| compound | system | method | remark | thermodynamic transition level ε(+2/0) relative to the β-Ga2O3 VBM [eV] | transition level below conduction band of β-Ga2O3 (+2/0) [eV] | (+2/0) charge transition level above the a-SiO2 VBM [eV] | CTL (+2/0) depth below the a-SiO2 CBM [eV] |
|---|---|---|---|---|---|---|---|
| missing O atom near the interface of noncrystalline SiO2 with the β-Ga2O3(010) surface | 5.3 Å into β-Ga2O3 from interface 1, site bonded to 3 Ga | HSE06 | one site in one model; this method missed its lab check | 2.89 | 1.30 | 3.33 | 4.14 |